First-principles data

compound, space group, case, theory, computed bandgap [eV]
rhombohedral TiCrC2, "R-3m, No. 166", (0001)-plane biaxial strain: +0.8%, DFT-PBE, 0.00